DFT results

With r2SCAN+rVV10, we obtain for a NiS(02-21)/orthorhombic CaSnO₃(010) junction (remark: this method failed a lab check: work of separation) a work of separation of 0.990 J m⁻².